Calculated properties

NaLaTi2O6 (sodium lanthanum titanate) (Amm2, orthorhombic), biaxially strained by -1.2% in the (010) plane
functional: PBE
remark: doubtful
directional harmonic mean hole mass ⟨1/m_h*⟩⁻¹: 1.220 m_0